Calculated properties

SiO2 (Ima2), +2% uniaxial strain along [100]
functional: DFT-PBEsol
computed band gap: 5.7 eV
expt.: unstrained SiO2 (phase not stated): band gap = 9.0 eV (300 K)

6H-SiC (P63mc), +2% biaxial strain in the (10-10) plane, other dimensions held
functional: DFT-PBE
computed band gap: 1.8 eV
expt.: unstrained SiC (6H, P63mc): band gap = 2.86 eV (300 K)

titanium niobium sulfide TiNbS4 (Cmmm)
functional: DFT (LDA)
computed band gap: 0.0 eV

orthorhombic CsPbBr3, +2.4% (001) biaxial strain
functional: WC
computed band gap: 2.7 eV

cubic perovskite SrTiO3, under uniaxial strain of +1.2% in the [111] direction
functional: DFT (LDA)
computed band gap: 1.8 eV
expt.: unstrained SrTiO3 (Pm-3m): band gap = 3.2 eV (298 K)

intermetallic Ru5Ni (P-6m2), keeping the Ru5Rh lattice
functional: DFT-PBEsol
computed band gap: 0.0 eV

potassium titanium molybdenum oxide K2TiMoO6 (P4/mmm), under 10 GPa pressure
functional: SCAN
computed band gap: 0.0 eV

magnesium ruthenium arsenide MgRuAs2 (R3m)
functional: DFT-PBE
computed band gap: 0.0 eV